Computed values

According to DFT-r2SCAN, Ni₂Co₂Ti₃ZrGe₄ (#6) has a calculated density of 7.462 g cm⁻³, an average nearest-neighbor distance ⟨dNN⟩ of 2.450 Å, a cell parameter a of 6.322 Å, a lattice constant b of 3.771 Å, a lattice parameter c of 7.100 Å and a conventional-cell β of 90.31 °.
According to DFT-PBEsol, Sn₄Co₃Fe (#229) has a calculated density of 9.808 g cm⁻³, an average nearest-neighbor distance ⟨dNN⟩ of 2.689 Å, a cell parameter a of 6.211 Å, a mean Co–neighbor distance (8 nearest neighbors) of 2.689 Å and a mean Fe–neighbor distance (8 nearest neighbors) of 2.689 Å.